First-principles data

compound; symmetry; experimental value; method; remark; ΔEf [eV atom⁻¹]
tetragonal Nb5B2P; I4/mcm; -; r2SCAN+SOC; -; -0.86
tetragonal InCuPd2; I4/mmm; -; HSE06 hybrid DFT; doubtful: it includes the strain energy of another functional's geometry; -0.59
orthorhombic Mo6NbTa5; Immm; -; r2SCAN meta-GGA; -; -0.19
tetragonal InIr2Zr; I4/mmm; -; DFT (PBEsol); -; -0.62
orthorhombic ReWMoTaSe8; Pmm2; -; HSE06+D3(BJ); -; -0.64
tetragonal InK2CsBr4; I4/mmm; -; DFT-LDA; doubtful: it includes the strain energy of another functional's geometry; -1.64
trigonal Ru2BaO6; P-31m; -; TPSS; doubtful: it includes the strain energy of another functional's geometry; -1.44
rhombohedral CoAuIn2Sb2; R-3m; -; HSE06 hybrid DFT; doubtful: it includes the strain energy of another functional's geometry; 0.02
MnNi6Sb; P-6m2; -; SevenNet-l3i5 (machine-learned potential); not the ground state; -0.10
rhombohedral BiNi2Sc2Sb; R3m; -; LAK; doubtful: it includes the strain energy of another functional's geometry; -0.67
LaLuNi2Sn; Cmmm; -; MS0; doubtful: it includes the strain energy of another functional's geometry; -0.53
PtAgO2; C2/m; -; MACE-MPA-0 (machine-learned potential); -; -0.43
Ti2SnS2SeTe3; P1; -; PET-OMat-S (machine-learned potential); doubtful: it includes the strain energy of another functional's geometry; -0.69
orthorhombic TlBr; -; TlBr (Pm-3m): formation enthalpy -173.2 kJ/mol (298.15 K); PET-OMAD-S (machine-learned potential); doubtful: it includes the strain energy of another functional's geometry; -0.88
orthorhombic Co4AlNiPt4; Cmmm; -; r2SCAN meta-GGA; -; -0.30
monoclinic Zr4Se3Te5; Pm; -; rVV10; -; -1.01
MnP-type VS; -; VS (B8, P63/mmc): formation enthalpy -188 kJ/mol (298 K); DFT (PBEsol); -; -1.06
monoclinic BiLaO4; C2/c; -; r2SCAN meta-GGA; -; -2.20
triclinic InLiCa10; P-1; -; PET-OMat-S (machine-learned potential); -; -0.06
ScNi5Al4; P4/mmm; -; r2SCAN meta-GGA; -; -0.63
hexagonal Sc6Sb2P; P-62m; -; vdW-DF-cx; -; -0.95
Cd4AsSe2I; I-42m; -; HSE06 hybrid DFT; -; -0.59
IrTe5; C2/m; -; HSE06 hybrid DFT; doubtful: it includes the strain energy of another functional's geometry; -0.15
triclinic SnHfLi4Na4O8; P-1; -; vdW-DF-C09; doubtful: it includes the strain energy of another functional's geometry; -2.19
hexagonal SnNi2Zr; P63/mmc; -; HSE06 hybrid DFT; doubtful: it includes the strain energy of another functional's geometry; -0.58
tetragonal Sc4AsTe4; I4/m; -; r2SCAN meta-GGA; -; -1.40
monoclinic Al5Co2Ti4; P2/m; -; DFT (PBEsol); -; -0.44
tetragonal Al10Co2NbTi; I4/mmm; -; r2SCAN meta-GGA; -; -0.42
monoclinic Cu2Au8Mn; C2/m; -; PET-OMat-S (machine-learned potential); -; -0.06
orthorhombic Ga8Ag6Pd2Sr3Ba; Fmm2; -; r2SCAN+SOC; doubtful: it includes the strain energy of another functional's geometry; -0.40
TiNbCo2Pt2Al2; C222; -; mBEEF; doubtful: it includes the strain energy of another functional's geometry; -0.78
tetragonal Rh4IrNb5; P4/mmm; -; r2SCAN+D3(BJ)-ATM; doubtful: it includes the strain energy of another functional's geometry; -0.48